Relaxed structures from a DFT study of As on Se's site at the Zn core of the 30° Shockley partial in ZnSe (F-43m)

They can include metastable forms and reference structures, such as a clean host or a free molecule. Learned potentials proposed many of the starting structures, and made any amorphous part.

Carriers that the clean core traps (288 Se and 288 Zn atoms, charge -2), relaxed in r2SCAN:
576
Lattice="21.4935 -19.6491 0.9503 20.2659 19.6491 -1.1305 0 0 16.0278" pbc="T T T"
Se 11.007 9.381 -0.542
Zn 27.242 10.257 -0.52
Se 27.236 12.689 -0.48
Se 15.691 6.111 -0.384
Se 22.666 6.129 -0.359
Zn 18.004 6.925 -0.351
Zn 24.968 6.962 -0.417
Se 17.989 9.384 -0.377
Se 24.939 9.408 -0.431
Zn 13.33 10.189 -0.439
Zn 20.304 10.209 -0.375
Se 13.357 12.657 -0.427
Zn 15.683 13.469 -0.352
Zn 22.631 13.499 -0.38
Zn 22.737 3.677 -0.28
Se 20.315 12.662 -0.346
Se 22.667 15.948 -0.307
Zn 18.067 16.761 -0.255
Zn 20.609 0.404 -0.103
Zn 13.694 0.39 -0.038
Se 16.16 -3.697 0.144
Zn 18.448 -2.869 0.077
Zn 25.422 -2.87 0.106
Se 30.219 -3.619 0.216
Se 13.916 -6.975 0.335
Zn 30.193 -6.096 0.314
Zn 11.546 -2.867 0.29
Zn 9.292 -6.151 0.547
Se 9.273 -3.733 0.618
Zn 32.574 -2.806 0.614
Se 37.232 -3.722 0.681
Zn 4.724 -2.85 0.755
Se 39.699 -0.428 0.821
Se 4.809 -0.399 0.861
Se 32.667 -0.374 0.932
Zn 37.41 0.405 0.885
Zn 2.543 0.43 0.962
Zn 9.393 0.28 1.051
Se 37.575 2.859 1.084
Zn 5.121 3.681 1.197
Zn 32.997 3.745 1.252
Se 33.055 6.188 1.29
Se 9.817 2.764 1.365
Se 30.704 3.001 1.404
Zn 7.519 6.908 1.395
Se 12.165 6.047 1.53
Zn 28.419 7.021 1.462
Se 28.405 9.455 1.47
Zn 26.086 13.511 1.538
Zn 12.173 3.54 1.584
Se 26.135 6.143 1.576
Zn 14.48 6.886 1.607
Zn 21.496 6.941 1.644
Se 14.494 9.36 1.571
Se 21.468 9.393 1.625
Zn 16.812 10.186 1.624
Zn 23.778 10.224 1.58
Se 16.839 12.648 1.65
Se 23.774 12.669 1.613
Se 28.546 -0.448 1.746
Se 16.956 2.849 1.716
Se 23.908 2.855 1.726
Zn 19.256 3.665 1.734
Zn 26.202 3.689 1.665
Se 19.188 6.121 1.657
Zn 19.159 13.478 1.663
Se 19.21 15.934 1.739
Zn 21.535 16.778 1.71
Se 21.776 -0.42 1.915
Zn 17.146 0.397 1.906
Zn 24.069 0.405 1.892
Se 14.878 -0.428 1.967
Se 24.253 -16.764 2.116
Se 19.624 -3.686 2.089
Se 26.615 -3.695 2.126
Zn 14.973 -2.872 2.137
Zn 21.927 -2.87 2.071
Zn 28.932 -2.839 2.142
Zn 19.622 -15.953 2.151
Se 19.698 -13.498 2.218
Se 26.661 -13.499 2.225
Zn 22.018 -12.677 2.195
Se 22.038 -10.22 2.212
Zn 24.36 -9.41 2.224
Se 17.381 -6.955 2.23
Se 24.346 -6.953 2.183
Zn 19.686 -6.135 2.177
Zn 26.668 -6.148 2.226
Zn 30.691 0.649 2.234
Zn 15.098 -12.663 2.311
Se 29.02 -10.255 2.31
Se 15.1 -10.222 2.337
Zn 17.406 -9.4 2.255
Se 31.354 -6.944 2.34
Zn 12.748 -6.142 2.34
Se 12.703 -3.72 2.288
Zn 31.338 -9.424 2.396
Zn 10.459 -9.397 2.49
Se 10.445 -6.969 2.534
Zn 33.688 -6.16 2.52
Se 33.744 -3.701 2.599
Zn 8.134 -2.824 2.632
Se 5.829 -3.708 2.741
Zn 36.082 -2.885 2.692
Zn 40.859 0.416 2.834
Se 36.251 -0.432 2.867
Zn 6.017 0.372 2.871
Se 8.226 -0.463 2.98
Se 1.384 -0.412 2.956
Zn 33.928 0.359 2.955
Zn 36.417 3.683 3.097
Se 6.264 2.845 3.2
Se 34.123 2.84 3.21
Zn 31.899 7.008 3.307
Zn 8.663 3.511 3.381
Se 8.672 6.038 3.402
Se 29.583 6.238 3.449
Zn 29.648 3.801 3.468
Zn 10.987 6.884 3.51
Se 11.003 9.372 3.461
Zn 27.243 10.257 3.487
Se 27.236 12.689 3.527
Se 13.432 2.8 3.627
Se 27.382 2.854 3.64
Se 15.688 6.104 3.619
Se 22.669 6.129 3.647
Zn 24.972 6.961 3.583
Se 17.988 9.382 3.629
Se 24.94 9.408 3.575
Zn 13.327 10.182 3.565
Zn 20.303 10.208 3.63
Se 13.355 12.65 3.577
Zn 22.631 13.498 3.626
Se 20.442 2.854 3.749
Zn 15.728 3.638 3.693
Zn 22.74 3.676 3.721
Zn 18.001 6.922 3.652
Se 20.314 12.662 3.66
Zn 15.679 13.468 3.654
Se 22.666 15.948 3.701
Zn 27.561 0.378 3.833
Zn 18.067 16.763 3.753
Se 11.442 -0.512 3.859
Se 18.321 -0.418 3.927
Se 25.24 -0.417 3.908
Zn 20.606 0.404 3.904
Zn 13.65 0.325 3.973
Se 20.769 -16.777 4.143
Zn 23.1 -15.948 4.121
Se 16.154 -3.689 4.149
Se 23.112 -3.685 4.088
Zn 18.444 -2.867 4.084
Zn 25.426 -2.862 4.105
Se 23.173 -13.487 4.194
Zn 18.547 -12.68 4.23
Zn 25.506 -12.677 4.222
Se 25.533 -10.211 4.232
Zn 20.877 -9.405 4.216
Se 20.859 -6.951 4.183
Se 27.873 -6.93 4.242
Zn 16.21 -6.131 4.234
Zn 23.174 -6.138 4.179
Se 30.221 -3.584 4.2
Se 16.238 -13.51 4.297
Se 18.564 -10.226 4.252
Zn 13.938 -9.4 4.349
Zn 27.865 -9.403 4.295
Se 13.914 -6.966 4.337
Zn 30.193 -6.063 4.313
Zn 11.563 -2.847 4.329
Se 11.626 -10.205 4.476
Zn 9.287 -6.136 4.557
Se 9.271 -3.724 4.616
Zn 32.597 -2.863 4.614
Zn 30.799 0.648 4.566
Se 37.232 -3.722 4.691
Zn 4.723 -2.851 4.765
Se 39.702 -0.427 4.828
Se 4.807 -0.401 4.882
Zn 37.409 0.402 4.884
Se 32.947 -0.472 5.045
Zn 2.542 0.429 4.972
Se 37.576 2.858 5.083
Zn 5.109 3.685 5.188
Zn 33.032 3.755 5.225
Se 33.068 6.195 5.289
Se 9.896 2.769 5.436
Zn 7.513 6.921 5.371
Se 30.76 2.985 5.472
Se 12.183 6.091 5.535
Zn 28.42 7.022 5.458
Se 28.405 9.455 5.48
Zn 26.092 13.517 5.543
Zn 12.204 3.609 5.581
Zn 26.209 3.689 5.614
Se 26.137 6.143 5.579
Zn 14.5 6.904 5.611
Zn 21.495 6.943 5.646
Se 14.5 9.373 5.578
Se 21.468 9.396 5.63
Zn 16.818 10.191 5.629
Zn 23.78 10.228 5.584
Se 23.779 12.675 5.619
Se 16.95 2.851 5.718
Se 23.914 2.859 5.728
Zn 19.251 3.667 5.736
Se 19.185 6.123 5.663
Se 16.84 12.652 5.656
Zn 19.16 13.48 5.669
Se 19.21 15.935 5.747
Zn 21.533 16.78 5.717
Zn 10.271 0.28 5.765
Se 21.78 -0.418 5.921
Se 28.816 -0.347 5.864
Zn 17.146 0.401 5.917
Zn 24.07 0.409 5.883
Se 14.88 -0.431 5.984
Se 24.246 -16.764 6.122
Se 19.627 -3.683 6.095
Se 26.65 -3.661 6.125
Zn 21.931 -2.867 6.076
Zn 28.961 -2.775 6.13
Zn 19.624 -15.953 6.153
Se 19.701 -13.497 6.225
Se 26.657 -13.496 6.226
Zn 22.022 -12.673 6.202
Se 22.045 -10.214 6.219
Zn 24.367 -9.399 6.231
Se 17.384 -6.951 6.234
Se 24.362 -6.938 6.19
Zn 19.688 -6.132 6.182
Zn 26.685 -6.122 6.228
Zn 14.982 -2.871 6.155
Zn 15.109 -12.657 6.309
Se 15.103 -10.217 6.341
Se 29.018 -10.247 6.308
Zn 17.41 -9.396 6.259
Se 31.353 -6.945 6.338
Se 12.715 -3.734 6.306
Zn 31.339 -9.426 6.396
Zn 12.751 -6.156 6.354
Zn 10.459 -9.399 6.494
Se 10.445 -6.972 6.538
Zn 33.694 -6.188 6.536
Se 33.753 -3.732 6.624
Se 5.843 -3.697 6.748
Zn 8.164 -2.857 6.651
Zn 36.086 -2.899 6.706
Zn 40.856 0.419 6.843
Se 8.213 -0.436 6.906
Se 36.318 -0.445 6.919
Zn 5.981 0.447 6.878
Se 1.379 -0.411 6.965
Zn 34.059 0.439 6.994
Zn 36.467 3.703 7.104
Se 6.275 2.889 7.196
Se 34.163 2.883 7.217
Zn 31.905 7.006 7.299
Zn 8.672 3.628 7.368
Zn 29.592 3.808 7.422
Se 8.665 6.108 7.396
Se 29.584 6.235 7.457
Zn 11 6.895 7.524
Se 11.007 9.381 7.469
Zn 27.241 10.259 7.492
Se 27.236 12.691 7.535
Se 13.442 2.831 7.632
Se 27.348 2.888 7.647
Se 15.689 6.112 7.629
Zn 24.969 6.963 7.58
Se 17.988 9.385 7.636
Se 24.939 9.409 7.579
Zn 13.333 10.178 7.58
Zn 20.303 10.21 7.635
Se 13.362 12.644 7.596
Zn 22.631 13.5 7.631
Zn 15.746 3.65 7.705
Zn 22.737 3.682 7.716
Se 22.666 6.133 7.651
Zn 18.002 6.926 7.66
Se 20.314 12.663 7.666
Zn 15.687 13.461 7.665
Se 22.667 15.949 7.706
Zn 27.529 0.439 7.767
Se 20.44 2.857 7.751
Zn 18.075 16.758 7.765
Se 11.449 -0.466 7.936
Se 18.327 -0.419 7.932
Se 25.253 -0.412 7.903
Zn 20.61 0.408 7.907
Zn 13.691 0.39 7.974
Zn 23.101 -15.946 8.131
Se 23.125 -3.676 8.093
Zn 18.45 -2.866 8.091
Zn 25.443 -2.863 8.101
Se 20.769 -16.774 8.15
Se 23.176 -13.486 8.202
Zn 18.559 -12.67 8.236
Zn 25.511 -12.68 8.231
Se 25.533 -10.212 8.24
Zn 20.882 -9.398 8.222
Se 20.865 -6.944 8.189
Se 27.871 -6.936 8.249
Zn 16.214 -6.136 8.241
Zn 23.18 -6.131 8.183
Se 16.163 -3.695 8.159
Se 30.207 -3.606 8.206
Se 16.248 -13.496 8.303
Se 18.569 -10.218 8.259
Zn 27.867 -9.414 8.305
Se 13.919 -6.973 8.348
Zn 30.194 -6.092 8.318
Zn 11.544 -2.867 8.303
Zn 13.939 -9.406 8.354
Se 11.625 -10.209 8.482
Zn 9.291 -6.15 8.56
Se 9.271 -3.732 8.632
Zn 32.556 -2.91 8.603
Se 37.24 -3.729 8.705
Zn 4.724 -2.849 8.768
Se 4.809 -0.399 8.874
Se 39.726 -0.432 8.853
Zn 37.45 0.412 8.924
Se 32.8 -0.43 8.952
Zn 2.543 0.432 8.976
Zn 9.39 0.281 9.062
Se 37.591 2.864 9.101
Zn 5.121 3.682 9.21
Zn 33.082 3.774 9.229
Se 33.062 6.2 9.295
Zn 30.748 0.665 9.362
Se 9.816 2.764 9.378
Zn 7.519 6.908 9.408
Se 30.752 3.031 9.452
Se 12.165 6.047 9.543
Zn 28.416 7.025 9.464
Se 28.405 9.455 9.486
Zn 12.172 3.539 9.598
Zn 26.176 3.713 9.629
Se 26.13 6.157 9.587
Zn 14.481 6.883 9.623
Se 14.495 9.356 9.591
Se 21.466 9.396 9.636
Zn 16.814 10.181 9.639
Zn 23.776 10.226 9.588
Se 23.774 12.671 9.625
Zn 26.085 13.514 9.55
Se 16.952 2.85 9.727
Se 23.898 2.862 9.732
Zn 19.251 3.668 9.74
Se 19.185 6.123 9.668
Zn 21.492 6.945 9.651
Se 16.842 12.644 9.668
Zn 19.162 13.475 9.679
Zn 21.54 16.776 9.726
Se 19.216 15.931 9.759
Se 21.784 -0.416 9.923
Se 28.699 -0.405 9.866
Zn 17.139 0.398 9.914
Zn 24.072 0.415 9.883
Se 14.873 -0.428 9.979
Se 24.252 -16.762 10.129
Se 19.631 -3.682 10.103
Se 26.647 -3.664 10.136
Zn 14.971 -2.873 10.149
Zn 21.935 -2.867 10.082
Zn 19.639 -15.947 10.166
Se 19.704 -13.493 10.233
Se 26.661 -13.498 10.238
Zn 22.025 -12.67 10.209
Se 22.045 -10.212 10.226
Zn 24.367 -9.399 10.237
Se 17.385 -6.951 10.244
Se 24.36 -6.937 10.197
Zn 19.691 -6.132 10.189
Zn 26.684 -6.131 10.236
Zn 28.98 -2.869 10.171
Zn 15.113 -12.656 10.317
Se 29.02 -10.254 10.323
Se 15.103 -10.218 10.35
Zn 17.411 -9.396 10.267
Se 31.354 -6.945 10.348
Se 12.702 -3.721 10.301
Zn 31.34 -9.428 10.406
Zn 12.748 -6.142 10.352
Zn 10.459 -9.397 10.5
Se 10.445 -6.97 10.548
Zn 33.691 -6.174 10.539
Se 33.737 -3.703 10.62
Zn 8.134 -2.824 10.646
Zn 36.085 -2.901 10.708
Se 5.828 -3.706 10.754
Se 36.244 -0.436 10.899
Zn 6.018 0.372 10.884
Zn 40.873 0.419 10.864
Se 8.227 -0.463 10.993
Se 1.394 -0.414 10.977
Zn 33.982 0.45 10.973
Zn 36.467 3.704 11.115
Se 6.264 2.846 11.213
Se 34.148 2.885 11.227
Zn 31.907 7.007 11.318
Zn 8.664 3.511 11.395
Se 8.672 6.038 11.416
Zn 29.562 3.806 11.469
Se 29.584 6.227 11.457
Zn 10.989 6.883 11.524
Se 11.004 9.371 11.474
Zn 27.238 10.263 11.498
Se 27.235 12.693 11.54
Se 13.432 2.8 11.641
Se 15.689 6.102 11.635
Zn 24.958 6.971 11.591
Se 17.989 9.379 11.644
Se 24.936 9.415 11.587
Zn 13.327 10.183 11.582
Zn 20.304 10.206 11.645
Se 13.355 12.654 11.598
Zn 22.633 13.497 11.641
Se 27.326 2.891 11.651
Zn 15.728 3.637 11.707
Zn 22.723 3.686 11.725
Se 22.66 6.135 11.657
Zn 18.001 6.92 11.668
Se 20.317 12.659 11.676
Zn 15.682 13.465 11.669
Se 22.67 15.946 11.717
Zn 27.499 0.46 11.843
Se 20.431 2.855 11.756
Zn 18.07 16.76 11.768
Se 11.442 -0.513 11.874
Se 18.311 -0.42 11.934
Se 25.238 -0.419 11.907
Zn 20.592 0.406 11.903
Zn 13.65 0.325 11.987
Zn 23.106 -15.946 12.138
Se 23.122 -3.679 12.101
Zn 18.442 -2.868 12.095
Zn 25.438 -2.872 12.12
Se 20.775 -16.774 12.163
Se 23.174 -13.486 12.209
Zn 18.557 -12.672 12.244
Zn 25.507 -12.677 12.236
Se 25.531 -10.21 12.246
Zn 20.881 -9.401 12.23
Se 20.864 -6.947 12.197
Zn 16.208 -6.132 12.247
Zn 23.179 -6.135 12.193
Se 16.152 -3.691 12.161
Se 30.207 -3.618 12.236
Se 16.242 -13.497 12.312
Se 18.567 -10.22 12.266
Zn 27.863 -9.408 12.309
Se 27.867 -6.933 12.258
Zn 30.194 -6.108 12.335
Zn 11.563 -2.847 12.343
Zn 13.937 -9.402 12.361
Se 13.912 -6.968 12.35
Se 11.623 -10.21 12.489
Zn 9.287 -6.136 12.571
Se 9.271 -3.724 12.629
Zn 32.557 -2.893 12.622
Se 37.233 -3.723 12.707
Zn 4.726 -2.851 12.78
Se 39.693 -0.427 12.846
Se 4.813 -0.401 12.899
Zn 37.404 0.41 12.918
Se 32.777 -0.419 12.955
Zn 2.549 0.43 12.991
Se 37.58 2.862 13.109
Zn 5.112 3.685 13.203
Zn 33.073 3.769 13.262
Se 33.057 6.198 13.309
Zn 7.514 6.919 13.385
Zn 30.734 0.667 13.463
Se 9.898 2.77 13.451
Se 30.74 3.034 13.464
Se 12.184 6.091 13.55
Zn 28.409 7.029 13.47
Se 28.402 9.458 13.487
Zn 12.205 3.609 13.596
Se 26.123 6.16 13.589
Zn 14.501 6.904 13.626
Se 14.501 9.373 13.594
Se 21.469 9.395 13.646
Zn 16.819 10.19 13.645
Zn 23.779 10.228 13.601
Se 23.78 12.674 13.635
Zn 26.093 13.517 13.558
Se 16.95 2.849 13.733
Se 23.883 2.86 13.733
Zn 26.159 3.718 13.657
Se 19.185 6.121 13.678
Zn 21.493 6.942 13.666
Se 16.842 12.651 13.671
Zn 19.162 13.478 13.683
Zn 21.535 16.778 13.731
Zn 10.274 0.28 13.782
Zn 19.251 3.665 13.753
Se 19.212 15.934 13.761
Se 21.751 -0.424 13.918
Se 28.677 -0.414 13.867
Zn 17.146 0.399 13.931
Zn 24.029 0.412 13.879
Se 14.879 -0.432 13.998
Se 24.249 -16.763 14.138
Se 19.622 -3.688 14.106
Zn 21.925 -2.872 14.089
Zn 19.631 -15.95 14.174
Se 19.7 -13.495 14.241
Se 26.658 -13.496 14.239
Zn 22.022 -12.673 14.217
Se 22.043 -10.215 14.234
Zn 24.366 -9.403 14.247
Se 17.38 -6.954 14.248
Se 24.357 -6.942 14.206
Zn 19.685 -6.136 14.196
Se 26.638 -3.669 14.152
Zn 14.981 -2.873 14.168
Zn 28.972 -2.882 14.21
Zn 15.108 -12.657 14.33
Se 29.019 -10.249 14.321
Zn 17.407 -9.399 14.274
Zn 26.681 -6.136 14.253
Se 12.714 -3.735 14.319
Se 15.098 -10.218 14.356
Zn 31.342 -9.433 14.413
Se 31.355 -6.951 14.36
Zn 12.751 -6.157 14.368
Zn 10.459 -9.401 14.509
Zn 33.688 -6.16 14.547
Se 10.445 -6.974 14.551
Se 33.728 -3.693 14.633
Zn 8.165 -2.857 14.665
Zn 36.074 -2.895 14.714
Se 5.844 -3.697 14.763
Se 8.216 -0.436 14.922
Se 36.231 -0.435 14.901
Zn 5.985 0.447 14.895
Zn 40.856 0.418 14.858
Se 1.378 -0.412 14.978
Zn 33.955 0.426 15.052
Zn 36.444 3.699 15.126
Se 6.277 2.889 15.211
Se 34.136 2.878 15.248
Zn 31.898 7.003 15.339
Zn 8.674 3.628 15.382
Se 8.666 6.108 15.411
Zn 29.554 3.821 15.504
Se 29.571 6.244 15.457
Zn 11.001 6.896 15.539
Se 13.444 2.83 15.647
Se 27.312 2.889 15.646
Zn 15.749 3.649 15.721
Zn 27.43 0.45 15.823
Se 20.44 2.853 15.768
Se 18.325 -0.421 15.947
Se 25.169 -0.426 15.889
Se 11.452 -0.465 15.952
Zn 23.102 -15.947 16.147
Se 23.107 -3.687 16.107
Se 20.77 -16.776 16.168
Se 23.175 -13.488 16.217
Zn 25.51 -12.683 16.245
Zn 20.876 -9.405 16.237
Se 20.856 -6.952 16.203
Zn 23.17 -6.14 16.2
Se 16.238 -13.5 16.32
Zn 18.55 -12.675 16.252
Se 18.562 -10.223 16.273
Se 25.532 -10.217 16.254
Zn 27.866 -9.419 16.319
Se 27.869 -6.944 16.267
Zn 16.212 -6.138 16.256
Zn 13.936 -9.408 16.373
Se 11.622 -10.21 16.498
